Calculations on the band of the Si-O stretch of OH bonded to Si (mixed with the motion of the slab's own bonds; the lower in wavenumber of 2 such; 2 modes per cell) at the reacting site after the step O-H* + SiH3(NiPr2) → O-SiH3* + HNiPr2 on a-SiO2 with 4.1 surface OH sites per nm² (1.5 nm² cell) with r²SCAN+rVV10 (remark: such values missed their lab check in r2SCAN+rVV10; one small patch, and a learned potential made the glass; the product may have lower forms) yield a harmonic vibrational frequency (intensity-weighted average) of 949 cm-1 and a harmonic frequency ω of the deuterated analog (D for H) of 936 cm-1.